First-principles data

Within r²SCAN, an O atom (bonded to 1 In and 2 Ga; 2.62 Å from the defect) at interstitial H (charge +1; as a hydroxyl; nearest metals Zn at 2.5 Å, In at 2.8 Å, In at 2.8 Å, Ga at 3.0 Å and In at 3.1 Å) in amorphous InGaZnO4 (cooled at 270 K/ps) (remark: such values missed their lab check; a learned potential made the glass) is found to have a ¹⁷O quadrupolar coupling constant C_Q of 5.24 MHz and a quadrupolar asymmetry parameter η_Q of 0.47.